Computed values

crystal & symmetry & theory & minimum lanthanum–arsenic bond distance d_min [Å] & minimum lanthanum–antimony bond distance d_min [Å] & minimum lanthanum–bismuth bond distance d_min [Å] \\
\hline
As2BiLa6Sb3 & C2/m, #12 & r2SCAN+rVV10 & 3.11 & 3.19 & 3.24 \\